1. SiO2 (amorphous, dried, strained and exposed Si, free OH: 1.4/nm²), O atom (bonded to C and Hf, and to Si of the surface; O-C 1.43 Å, O-Hf 2.09 Å, O-surface Si 1.85 Å) of intact adsorbed Hf(OMe)4, areal coverage of 0.69 per square nanometer: r2SCAN ΔSCF on r2SCAN+rVV10 geometries (remark: its lab check passed, but had no case like this; one small patch, and a learned potential made the glass; the surface is metastable, as it has a lower form; at best metastable, as a reacted form is lower) binding energy Eb of the oxygen 1s level with respect to the vacuum level of the surface without adsorbates (calibrated to one measured line) 538.86 eV, XPS chemical shift of O 1s from the substrate component 0.70 eV, initial-state part of BE(O 1s) − BE(substrate O 1s) 1.05 eV, final-state (screening) contribution to the O 1s binding energy shift from the substrate line -0.35 eV
2. Ge (Fd-3m) with P on 3.12% of the Ge sites (1.4×10²¹ cm⁻³), periodic array of neutral dopants, at the undoped r2SCAN lattice, no spin-orbit coupling, conduction band edge taken at L: LAK on r2SCAN geometries (remark: the same calculation in HSE06 missed its lab check) computed band gap change of the undoped host at the same electron concentration in a jellium background -0.013 eV
3. reaction Rh(CH2CHCH2)2* + H* → Rh(CH2CHCH2)* + CH3CHCH2* on the Rh(111) surface: rev-vdW-DF2 (remark: this method missed its lab check; the saddle is only one stage's, and another may be higher; DFT didn't follow the whole path) E_act vs. separately adsorbed reactants 0.90 eV
4. otherwise H-covered Si(001)-2×1, with its top two layers of Ge, reaction Cl* + H* → HCl(g) (recombinative desorption; both atoms leave one Ge atom) with both atoms from the first of two neighbouring top atoms that aren't dimerised (GeH-Cl and GeH-H), lateral cell area of 2.36 nm²: ωB97M-V//r2SCAN+rVV10 with a CCSD(T) cluster correction (remark: not checked against measurements) reaction energy with products at infinite separation 1.51 eV, ΔE(ads. products), pre-desorption reaction energy 1.36 eV, energy of desorption of the gaseous product 0.15 eV
5. the gas-phase dissociation CoBr⁻ → Co + Br⁻: ωB97M-V//ωB97X-D3(BJ) (remark: not checked against measurements; the double hybrid and the other functionals disagree; a ground state's spin is unsure) reaction energy for dissociation at 0 K 1.71 eV
6. gaseous ZnH(SMe)⁺, doublet, cation of: hydrido(methanethiolato)zinc: ωB97X-D3(BJ) Zn partial atomic charge (Hirshfeld) 0.58 e, partial charge (Hirshfeld) of the lone H on central Zn -0.07 e, Hirshfeld charge on the methanethiolato ligand 0.49 e, Hirshfeld atomic spin population of zinc 0.04, Hirshfeld spin population on the terminal H atom bonded to the central Zn -0.01, Hirshfeld spin population on the methanethiolato ligand 0.97
7. bare Cu(100), ordered monolayer of the phosphonic acid C10H6F17O3P (R-PO(OH)2 → RPO3* + H2, R = 1H,1H,2H,2H-perfluorodecyl), 2.63 molecules per nm², 1 per cell: BEEF-vdW on rev-vdW-DF2 geometries (remark: this kind of calculation missed its lab check; such changes were mostly too negative) work function change upon coating 1.77 eV
8. carborundum (P63mc), one As atom replacing one C atom at the (5,3)-type triple Shockley SF on (0001), 4H polytype, Zhdanov notation read towards the Si face, charge state +1: HSE06 on r2SCAN geometries (VASP) (remark: not checked against measurements; uncertain by about 0.01 eV from the potential step across the fault) energy change on moving the guest from a bulk cubic site on its lower-energy side of the polar fault to the site nearest the fault plane (negative if bound) 0.240 eV, energy change on moving the guest from a bulk cubic site on its lower-energy side of the polar fault to the lowest-energy site near the fault (negative if bound) 0.108 eV
9. (111)-oriented bixbyite-phase In2O3 with HCl adsorbed on its previously bare surface at an areal density of 1.7 nm⁻², reaction HCl(g) → HCl(surface, split or whole), A = 1.78 nm² per surface cell: HSE06//r2SCAN+rVV10 (remark: not checked against measurements) coverage-averaged reaction energy, 0 → this coverage -2.33 eV, mean ΔE_rxn from 0.6 nm⁻² up to this coverage -2.26 eV
10. SnNbS2 (P63/mmc), r2SCAN-optimized geometry: PBEsol + Boltzmann transport with a constant relaxation time (remark: the same calculation in r2SCAN missed its lab check on Hall coefficients for a constant mean free path; the mean Hall coefficient's sign depends on the scattering that is assumed; so anisotropic that a polycrystal's value can lie far from the mean) normal Hall coefficient at 295 K (low field along a, negative for n-type conduction) 1.82 ×10⁻¹⁰ m³/C, ordinary part of the weak-field Hall coefficient at 295 K for H//c (RH < 0 if electron-like) 0.470 ×10⁻¹⁰ m³/C, orientationally averaged weak-field ordinary Hall coefficient at 295 K 1.37 ×10⁻¹⁰ m³/C
11. chlorinated monoclinic HfO2(-111), with 9.2 Cl per nm², reaction Hf* + 4 Cl* + 3 HNMe2(g) → Hf vacancy + HfCl(NMe2)3(g) + 3 HCl(g) at a top Hf atom (originally bonded to 4 O and 3 Cl), 1.31 nm² cell: r2SCAN+rVV10 (remark: this method missed its lab check on which materials etch; includes the strain of a crowded layer; may include a rearrangement of the surface) total reaction energy per atom removed 4.17 eV
12. gas-phase reaction Hf(vinyl)Cl3 → HfHCl3 + C2H2: ωB97M-V//PBE0-D3(BJ) (remark: not checked against measurements) 298 K reaction enthalpy 190.0 kJ mol⁻¹, reaction Gibbs free energy at 298 K and 1 bar 151 kJ mol⁻¹, reaction Gibbs free energy at 500 K and 1 bar 123 kJ mol⁻¹, reaction Gibbs free energy at 700 K and 1 bar 94 kJ mol⁻¹